Al7In24N32Sb(1-11) slab in P1 by r²SCAN => surface energy σ 1.4 J/m²
AuPO4 in C2/c, (11-1) surface by r²SCAN => surface energy σ 0.7 J/m²
Er3GaS6(021) slab in Cmc2_1 by r²SCAN => surface energy σ 0.6 J/m²
N48ReW7Zr24(021) slab in Cm by r²SCAN => surface energy σ 1.0 J/m²